DFT results

| Formula | Space group | Case | Method | Remark | Result |
|---|---|---|---|---|---|
| copper | Fm3̄m, no. 225 | W impurity on the (100) surface, unreconstructed vicinal (9 1̄ 1) surface, steps along [011], terrace width 11.4 Å, one W per 7.6 Å of step length, W adatom at a terrace site | RPBE on rescaled PBEsol geometries | relaxed with another moment than this method's | W site moment, m(W) 2.4 μB |
| monoclinic hafnium(IV) oxide | P2₁/c, no. 14 | F in an interstitial position neighboring F in an interstitial position, defect charge of -2 | r2SCAN | - | average Bader charge of 2 O atoms 5.3 Å from the defect center -1.27 e |
| gas-phase dissociation BMeBr → BMe + Br | - | - | r2SCAN-D4//ωB97X-D3(BJ) | not checked against measurements | bond dissociation energy (BDE) at 0 K 3.77 eV |
| amorphous ternary oxide containing indium and zinc in a mole ratio of 1 to 3 | - | O atom (neighbours In at 2.16 Å (which has 6 O), In at 2.16 Å (6 O), In at 2.18 Å (5 O), In at 2.32 Å (6 O)), pristine, quenched model 1, 1 eV broadening, energies calibrated against the measured ZnO peak | r2SCAN with half a core hole | such values missed their lab check; a learned potential made the glass | leading-edge position of the O K-edge XAS at σ_abs = 0.25 Mb 531.32 eV; O K-edge XAS centroid (528–548 eV) 538.32 eV; O K-edge XAS peak position (1st of 2 peaks) 534.1 eV; energy of the 2nd of 2 peaks in the O K-edge XANES 537.3 eV |
| gaseous SnEt2 | - | name: diethyltin | B2GP-PLYP-D3(BJ)//ωB97X-D3(BJ) | not checked against measurements | vertical ionisation energy (VIE) 7.71 eV; first adiabatic ionization energy 7.35 eV; electron affinity at the fixed neutral geometry 0.69 eV; adiabatic EA 0.79 eV; anion vertical electron detachment energy (VEDE) 0.83 eV |
| HfZrO4 | Pc | Pt on Hf's site, an ordered alloy, in its lowest form at each charge | HSE06 | not checked against measurements | formation energy change ΔE_form of the defect in charge state 0 for a -1.5% hydrostatic change in cell volume 34 meV; formation energy change ΔE_form of the defect in charge state 0 for a +1.5% hydrostatic change in cell volume -47 meV; ΔE_form (-2% biaxial strain, (001) plane, q = 0) 7 meV; ΔE_form (+2% biaxial strain, (001) plane, q = 0) -116 meV; ΔE^f (q = 0, σ ∥ [100], ε = -1%) 38 meV; ΔE^f (q = 0, σ ∥ [100], ε = +1%) -51 meV |
| bond scission in a free CH₃CF₃ molecule to form CF₃ and CH₃ | - | parent molecule: 1,1,1-trifluoroethane | PBE0-D3(BJ)//ωB97X-D3(BJ) | not checked against measurements | bond dissociation energy (BDE) at 0 K 4.22 eV |
| Σ51 [11̄0](551) symmetric tilt boundary in a bicrystal of fcc silver | - | - | r2SCAN | not checked against measurements | work of separation W_sep to relaxed, clean crystal surfaces 1.67 J/m^2; perfect-crystal cleavage energy for the planes of the boundary 2.13 J/m^2 |
| aluminium | Fm3̄m, no. 225 | relaxed [111] tensile loading at a fixed hydrostatic pressure of −2 GPa, stress and strain measured from equilibrium at that pressure | RPBE | - | tensile stress (true) at 1% extension 0.70 GPa; tensile stress (true) at 2.5% extension 1.70 GPa; tensile stress (true) at 5% extension 3.16 GPa; tensile stress (true) at 7.5% extension 4.40 GPa; tensile stress (true) at 10% extension 5.44 GPa; tensile stress (true) at 12.5% extension 6.31 GPa |
| amorphous In₂O₃ | - | O atom (of a hydroxyl; neighbours In at 2.19 Å (which has 5 O), In at 2.25 Å (5 O), In at 2.54 Å (6 O); H at 0.978 Å; 0.98 Å from the defect) at interstitial H (charge +1; as a hydroxyl; nearest metals In at 2.6 Å, In at 2.6 Å, In at 2.6 Å, In at 3.1 Å and In at 3.5 Å) | r2SCAN with half a core hole | such values missed their lab check; a learned potential made the glass | O K-edge absorption onset shift relative to the same atom without the defect 2.32 eV; O K-edge NEXAFS centroid shift referenced to the same atom without the defect 1.38 eV |
| reaction Sc(N(CH3)2)* + H* → Sc* + HN(CH3)2* on Al/Sc-terminated Al3Sc(111) | - | - | harmonic transition-state theory on rev-vdW-DF2 | this method missed its lab check on barriers; the saddle is only one stage's, and another may be higher; DFT didn't follow the whole path | log₁₀(k1/s⁻¹), forward step, per site with θ = 1 for each adsorbed reactant, T = 200 °C 0.9; log₁₀(k1/s⁻¹), forward step, per site with θ = 1 for each adsorbed reactant, T = 300 °C 3.2; log₁₀(k1/s⁻¹), forward step, per site with θ = 1 for each adsorbed reactant, T = 400 °C 4.9; log10(k_rev/s⁻¹) at 300 °C, per site at unit coverages 12.9 |
| interstitial H in non-crystalline InGaZnO₄ | - | simulation cell of 168 atoms, sample ID 5 | HSE06 (relaxed in HSE06) | a learned potential made the glass; the activation energy is too high, to judge by measurements | effective long-range hopping barrier with the deepest site as energy zero, charge +1 1.35 eV |